First-principles data

Q: What does PET-OMAD-S (machine-learned potential) give for orthorhombic ordered Al₀.₄Ga₀.₆N (space group Imm2)?
A: The energy of formation is -1.0 eV/atom.

Q: What does PBEsol give for tetragonal LaAu₂Si₂ (space group I4/mmm)?
A: The energy of formation is -0.6 eV/atom.

Q: What does LDA give for orthorhombic GaBNP (space group Pmc2₁)?
A: The energy of formation is -0.5 eV/atom.

Task: estimate the PBEsol result for Pb4CdSTe4 (space group R3m).
Answer: energy of formation -0.4 eV/atom